Computed values

| Crystal | System | Method | Remark | Isotropic ¹¹B hyperfine coupling a [MHz] | Axial ¹¹B hyperfine coupling b (A∥ = a + 2b) [MHz] | Quadrupole coupling eQVzz/h of ¹¹B [MHz] | Net spin on the atom (in its Voronoi cell) [electrons] |
|---|---|---|---|---|---|---|---|
| cubic BN | vacancy-S pair (V_N–S_N), charge +1, spin 1/2, about Cs symmetry, nucleus: B with 4 N at 1.55 to 1.57 Å, 2.45 Å from the atom with the most spin, mean of 2 alike | PBEsol on HSE06 geometries | a lower, rearranged state exists | 7.73 | 0.97 | 0.26 | 0.009 |